crystal  case  functional  remark  adsorption energy of the intact molecule, negative when bound [eV]
a-HfO2 (6.7 OH/nm²)  tris(cyclopentadienyl)lanthanum adsorbed on a full inhibitor layer of (dimethylamino)trimethylsilane (bound by SiMe3(NMe2) + H* → SiC3H9* + C2H7N; 2.5 per nm²), surface cell area 1.19 nm²  ωB97M-V//r2SCAN+rVV10  not checked against measurements; one patch of a glass that a learned potential made  -1.30
bare Ru(0001)  H2 adsorbed on a full inhibitor layer of 1,3-dimethylimidazol-2-ylidene (bound by IMe → C5H7N2* + ½ H2; 3.8 per nm²), 1.57 nm² cell  rev-vdW-DF2//r2SCAN+rVV10  r2SCAN+rVV10 missed its lab check on layers' densities and losses  -0.06
clean W(110) surface  dichlorobis(cyclopentadienyl)hafnium adsorbed on a full inhibitor layer of butanethiol (bound by BuSH → C4H9S* + ½ H2; 6.1 per nm²), less one molecule per cell,, surface cell area 1.48 nm²  optB88-vdW//r2SCAN+rVV10  not checked against measurements; the reference layer relaxed to a lower form  -0.84
bare TiN(100)  dicobalt hexacarbonyl tert-butylacetylene adsorbed on a full inhibitor layer of aniline (bound by aniline → C6H6N* + ½ H2; 4.5 per nm²), 1.78 nm² cell  rev-vdW-DF2//r2SCAN+rVV10  not checked against measurements  -0.54
a-SiO2 (4.1 OH/nm²)  dicarbonyl(methylcyclopentadienyl)(nitrosyl)molybdenum adsorbed on a full inhibitor layer of bis(dimethylamino)dimethylsilane (bound by SiMe2(NMe2)2 + H* → SiC4H12N* + C2H7N; 2.1 per nm²), surface cell area 1.45 nm²  r2SCAN+rVV10  not checked against measurements; one patch of a glass that a learned potential made; the slab has a lower form  -0.77
clean Cu(111) surface  H2O adsorbed on a full inhibitor layer of octylphosphonic acid (bound by OctPO3H2 → PC8H18O3* + ½ H2; 5.4 per nm²), surface cell area 1.48 nm²  r2SCAN+rVV10  this method missed its lab check on layers' densities and losses; includes a rearrangement of the surface  -0.28